Simulation summary

a bilayer of α-In2Se3 (fourfold side up) on α-In2Se3 (fourfold side down) sliding from AbBcA BaCcB to AbBcA CbAaC stacking, at -4% biaxial strain, sites lettered from the bottom, anions in capitals; DFT-LDA (remark: not checked against measurements; a layer's own planes slip at some shifts, so it may keep its form only by symmetry; the LDA lacks long-range dispersion); interlayer binding energy 10.85 meV Å⁻²
bilayer of WSSe (S-W-Se from the bottom) sliding from AbA BaB to AbA CbC stacking, stacking order: bottom → top, anions: uppercase; optB86b-vdW (remark: not checked against measurements; sensitive to the choice of valence shells); interlayer E_b (AbA BaB) 25.27 meV Å⁻²; activation barrier E_a for lateral sliding from the AbA BaB stacking order 25.16 meV per unit cell; E_barrier/area for interlayer sliding from AbA BaB 2.783 meV Å⁻²; energy barrier to leaving the AbA CbC stacking order by sliding 3.99 meV per unit cell; peak interlayer shear stress on sliding from AbA BaB stacking 595 MPa
bilayer of MoSSe (S-Mo-Se from the bottom) on MoSe2 sliding from AbA BaB to AbA CbC stacking, stacking listed bottom to top, anions in uppercase, layers strained to a common in-plane lattice constant; optB86b-vdW (remark: not checked against measurements; sensitive to the choice of valence shells); interlayer E_b (AbA BaB) 25.21 meV Å⁻²; activation barrier E_a for lateral sliding from the AbA BaB stacking order 22.41 meV per unit cell; E_barrier/area for interlayer sliding from AbA BaB 2.439 meV Å⁻²; energy barrier to leaving the AbA CbC stacking order by sliding 7.04 meV per unit cell; peak interlayer shear stress on sliding from AbA BaB stacking 548 MPa
a 5-layer stack of MoS2 in AbA CaC BcB CbC BaB stacking, sites lettered from the bottom, anions in capitals; r2SCAN+rVV10 (remark: not checked against measurements); areal binding energy per interlayer interface 22.18 meV Å⁻²; out-of-plane potential difference (top minus bottom, in vacuum) 56.5 mV; vertical electric polarisation P_2D (upwards taken as positive) 0.500 pC/m
an antiparallel bilayer of SnS2 on ZrS2 sliding from AbC AcB to AbC BaC stacking, sites lettered from the bottom, anions in capitals, strained to a common lattice; optB86b-vdW (remark: not checked against measurements; sensitive to the choice of valence shells); interlayer binding energy (in AbC AcB stacking) 20.92 meV/Å²; sliding barrier (out of AbC AcB stacking) 21.52 meV per unit cell; sliding barrier per area (out of AbC AcB stacking) 1.853 meV/Å²; sliding barrier (out of AbC BaC stacking) 7.92 meV per unit cell; peak interlayer shear stress (out of AbC AcB stacking) 393 MPa
antiparallel bilayer of ZrS2 on GaSe sliding from AbbA BaC to AbbA CbA stacking, stacking listed bottom to top, anions in uppercase, layers strained to a common in-plane lattice constant; optB86b-vdW (remark: not checked against measurements; sensitive to the choice of valence shells); interlayer binding energy (in AbbA CbA stacking) 20.64 meV/Å²; sliding barrier (out of AbbA CbA stacking) 22.59 meV per unit cell; sliding barrier per area (out of AbbA CbA stacking) 1.893 meV/Å²; sliding barrier (out of AbbA BaC stacking) 6.79 meV per unit cell; peak interlayer shear stress (out of AbbA CbA stacking) 387 MPa
a 5-layer stack of WSe2 in AbA CaC BcB CbC BaB stacking, sites lettered from the bottom, anions in capitals; r2SCAN+rVV10 (remark: not checked against measurements); areal binding energy per interlayer interface 22.04 meV Å⁻²; out-of-plane potential difference (top minus bottom, in vacuum) 48.9 mV; vertical electric polarisation P_2D (upwards taken as positive) 0.433 pC/m
parallel-aligned WS2 bilayer undergoing in-plane interlayer translation from AbA BcB to AbA CaC registry, strain: +4% biaxial, stacking order: bottom → top, anions: uppercase; optB86b-vdW (remark: not checked against measurements; sensitive to the choice of valence shells); interlayer binding energy 24.16 meV Å⁻²; sliding activation barrier E_a 16.94 meV per unit cell; sliding energy barrier per unit area 1.802 meV Å⁻²; peak interlayer shear stress τ_max 480 MPa
ML AlS (GaSe prototype) atop polar ML α-In2Se3, 2×2 on √3×√3 cells, rotated by 30°, the polar layer strained to fit, the polar layer's dipole towards GaSe-type AlS, which lies on its fourfold side; optB86b-vdW (remark: not checked against measurements); interlayer binding energy 15.74 meV Å⁻²; vdW gap d_vdW (atomic plane to atomic plane) 3.400 Å; electrostatic potential offset of the upper vacuum from the lower vacuum 1.204 V
4-layer stack of H-MoTe2 in AbA BaB AcA CaC stacking, stacking order: bottom → top, anions: uppercase; r2SCAN+rVV10 (remark: not checked against measurements); areal binding energy per interlayer interface 22.33 meV Å⁻²; out-of-plane potential difference (top minus bottom, in vacuum) -52.4 mV; vertical electric polarisation P_2D (upwards taken as positive) -0.464 pC/m
4-layer stack of BN in Ab Bc Ab Ba stacking, stacking order: bottom → top, anions: uppercase; DFT-LDA (remark: not checked against measurements; the LDA lacks long-range dispersion); areal binding energy per interlayer interface 10.22 meV Å⁻²
an antiparallel bilayer of ZrSe2 sliding from AbC AcB to AbC BaC stacking, at -4% biaxial strain, sites lettered from the bottom, anions in capitals; rev-vdW-DF2 (remark: not checked against measurements; rough, as the gap is nearly or fully closed; sensitive to the choice of valence shells); interlayer binding energy 21.17 meV Å⁻²; sliding activation barrier E_a 12.15 meV per unit cell; sliding energy barrier per unit area 1.072 meV Å⁻²; peak interlayer shear stress τ_max 257 MPa
ZrS2/Ga2Se3 heterobilayer with polar α-In2Se3-type Ga2Se3, commensurate 1×1 on 1×1 cell with the polar layer strained, its dipole moment away from ZrS2, contact on its octahedrally coordinated side; rev-vdW-DF2 (remark: not checked against measurements); interlayer binding energy 19.22 meV Å⁻²; vdW gap d_vdW (atomic plane to atomic plane) 3.000 Å
bilayer of α-In2Se3-type Ga2Se3 (fourfold side up) on α-In2Se3-type Ga2Se3 (fourfold side down) sliding from AbBcA BaCcB to AbBcA CbAaC stacking, stacking order: bottom → top, anions: uppercase; DFT-LDA (remark: not checked against measurements; the LDA lacks long-range dispersion); interlayer binding energy 10.62 meV Å⁻²
3-layer stack of GaSe in AbbA BccB AbbA stacking, stacking order: bottom → top, anions: uppercase; DFT-LDA (remark: not checked against measurements; the LDA lacks long-range dispersion); areal binding energy per interlayer interface 8.90 meV Å⁻²
antiparallel bilayer of InSe sliding from AbbA BaaB to AbbA CbbC stacking, stacking order: bottom → top, anions: uppercase; rev-vdW-DF2 (remark: not checked against measurements; sensitive to the choice of valence shells); interlayer binding energy (in AbbA CbbC stacking) 16.12 meV/Å²; sliding barrier (out of AbbA CbbC stacking) 24.33 meV per unit cell; sliding barrier per area (out of AbbA CbbC stacking) 1.725 meV/Å²; sliding barrier (out of AbbA BaaB stacking) 15.24 meV per unit cell; peak interlayer shear stress (out of AbbA CbbC stacking) 367 MPa
parallel bilayer of WSi2N4 sliding from AbBcBbA BcCaCcB to AbBcBbA CaAbAaC stacking, stacking order: bottom → top, anions: uppercase; rev-vdW-DF2 (remark: not checked against measurements; sensitive to the choice of valence shells); interlayer binding energy 23.34 meV Å⁻²; sliding activation barrier E_a 11.60 meV per unit cell; sliding energy barrier per unit area 1.583 meV Å⁻²; peak interlayer shear stress τ_max 472 MPa
monolayer BN on a polar monolayer of CuInP2Se6, √7×√7 on 1×1 cells, rotated by 19°, the polar layer strained to fit, the polar layer's dipole towards BN, which lies on its side with the Cu; optB86b-vdW (remark: not checked against measurements); interlayer binding energy 19.20 meV Å⁻²; vdW gap d_vdW (atomic plane to atomic plane) 3.430 Å; electrostatic potential offset of the upper vacuum from the lower vacuum 0.499 V
monolayer InSe on a polar monolayer of α-In2Se3-type Ga2Te3, 1×1 on 1×1 cells, the polar layer strained to fit, the polar layer's dipole away from InSe, which lies on its sixfold side; optB86b-vdW (remark: not checked against measurements; rough, as the gap is nearly or fully closed); interlayer binding energy 20.25 meV Å⁻²; vdW gap d_vdW (atomic plane to atomic plane) 3.120 Å; electrostatic potential offset of the upper vacuum from the lower vacuum -0.806 V
an antiparallel bilayer of PtSe2 on SnS2 sliding from AbC AcB to AbC BaC stacking, sites lettered from the bottom, anions in capitals, strained to a common lattice; optB86b-vdW (remark: not checked against measurements; sensitive to the choice of valence shells); interlayer binding energy (in AbC AcB stacking) 21.34 meV/Å²; sliding barrier (out of AbC AcB stacking) 24.74 meV per unit cell; sliding barrier per area (out of AbC AcB stacking) 2.099 meV/Å²; sliding barrier (out of AbC BaC stacking) 12.97 meV per unit cell; peak interlayer shear stress (out of AbC AcB stacking) 431 MPa
a 4-layer stack of MoSe2 in AbA CaC AcA CbC stacking, sites lettered from the bottom, anions in capitals; DFT-LDA (remark: not checked against measurements; the LDA lacks long-range dispersion); areal binding energy per interlayer interface 13.11 meV Å⁻²
bilayer of WSSe (S-W-Se from the bottom) on MoSe2 sliding from AbA BcB to AbA CaC stacking, stacking listed bottom to top, anions in uppercase, layers strained to a common in-plane lattice constant; rev-vdW-DF2 (remark: not checked against measurements; sensitive to the choice of valence shells); interlayer binding energy (in AbA BcB stacking) 22.76 meV/Å²; sliding barrier (out of AbA BcB stacking) 20.04 meV per unit cell; sliding barrier per area (out of AbA BcB stacking) 2.176 meV/Å²; activation barrier E_a for lateral sliding from the AbA CaC stacking order 13.86 meV per unit cell; peak interlayer shear stress (out of AbA BcB stacking) 561 MPa
antiparallel bilayer PtS2 sliding from AbC AcB to AbC BaC stacking, stacking order: bottom → top, anions: uppercase; optB86b-vdW (remark: not checked against measurements; sensitive to the choice of valence shells); interlayer binding energy 23.44 meV Å⁻²; sliding activation barrier E_a 24.70 meV per unit cell; sliding energy barrier per unit area 2.271 meV Å⁻²; peak interlayer shear stress τ_max 565 MPa
bilayer of WSSe (S-W-Se from the bottom) on MoSSe (S-Mo-Se from the bottom) sliding from AbA BcB to AbA CaC stacking, stacking listed bottom to top, anions in uppercase, layers strained to a common in-plane lattice constant; optB86b-vdW (remark: not checked against measurements; sensitive to the choice of valence shells); interlayer binding energy (in AbA BcB stacking) 25.13 meV/Å²; sliding barrier (out of AbA BcB stacking) 18.46 meV per unit cell; sliding barrier per area (out of AbA BcB stacking) 2.045 meV/Å²; activation barrier E_a for lateral sliding from the AbA CaC stacking order 12.33 meV per unit cell; peak interlayer shear stress (out of AbA BcB stacking) 531 MPa
antiparallel bilayer of GaSe-type AlS on H-MoTe2 sliding from AbA BaaB to AbA CbbC stacking, stacking listed bottom to top, anions in uppercase, layers strained to a common in-plane lattice constant; DFT-LDA (remark: not checked against measurements; the LDA lacks long-range dispersion); interlayer binding energy (in AbA BaaB stacking) 10.40 meV/Å²
an antiparallel bilayer of CdBr2 on InSe sliding from AbbA BaC to AbbA CbA stacking, sites lettered from the bottom, anions in capitals, strained to a common lattice; DFT-LDA (remark: not checked against measurements; the LDA lacks long-range dispersion); interlayer binding energy (in AbbA CbA stacking) 8.55 meV/Å²
parallel bilayer of WSi2N4 on MoSi2N4 sliding from AbBcBbA BcCaCcB to AbBcBbA CaAbAaC stacking, stacking listed bottom to top, anions in uppercase, layers strained to a common in-plane lattice constant; optB86b-vdW (remark: not checked against measurements; sensitive to the choice of valence shells); interlayer binding energy (in AbBcBbA CaAbAaC stacking) 27.01 meV/Å²; sliding barrier (out of AbBcBbA CaAbAaC stacking) 11.72 meV per unit cell; sliding barrier per area (out of AbBcBbA CaAbAaC stacking) 1.603 meV/Å²; sliding barrier (out of AbBcBbA BcCaCcB stacking) 11.67 meV per unit cell; peak interlayer shear stress (out of AbBcBbA CaAbAaC stacking) 478 MPa
a bilayer of GaSe-type In2SSe (Se-In-In-S from the bottom) on InSe sliding from AbbA BccB to AbbA CaaC stacking, sites lettered from the bottom, anions in capitals, strained to a common lattice; DFT-LDA (remark: not checked against measurements; the LDA lacks long-range dispersion); interlayer binding energy (in AbbA CaaC stacking) 10.23 meV/Å²
bilayer of MoSSe (Se-Mo-S from the bottom) on MoSSe (S-Mo-Se from the bottom) sliding from AbA BcB to AbA CaC stacking, stacking order: bottom → top, anions: uppercase; rev-vdW-DF2 (remark: not checked against measurements; sensitive to the choice of valence shells); interlayer binding energy 22.25 meV Å⁻²; sliding activation barrier E_a 15.15 meV per unit cell; sliding energy barrier per unit area 1.679 meV Å⁻²; peak interlayer shear stress τ_max 456 MPa
a parallel bilayer of H-WTe2 on H-MoTe2 sliding from AbA BcB to AbA CaC stacking, sites lettered from the bottom, anions in capitals, strained to a common lattice; DFT-LDA (remark: not checked against measurements; the LDA lacks long-range dispersion); interlayer E_b (AbA CaC) 13.72 meV Å⁻²
monolayer H-WTe2 on a polar monolayer of α-In2Se3, 2×2 on √3×√3 cells, rotated by 30°, the polar layer strained to fit, the polar layer's dipole away from H-WTe2, which lies on its sixfold side; rev-vdW-DF2 (remark: not checked against measurements; rough, as the gap is nearly or fully closed); interlayer binding energy 17.29 meV Å⁻²; vdW gap d_vdW (atomic plane to atomic plane) 3.490 Å; electrostatic potential offset of the upper vacuum from the lower vacuum -0.579 V
antiparallel bilayer HfSe2 sliding from AbC AcB to AbC BaC stacking, stacking order: bottom → top, anions: uppercase; optB86b-vdW (remark: not checked against measurements; sensitive to the choice of valence shells); interlayer binding energy 21.14 meV Å⁻²; sliding activation barrier E_a 12.99 meV per unit cell; sliding energy barrier per unit area 1.079 meV Å⁻²; peak interlayer shear stress τ_max 253 MPa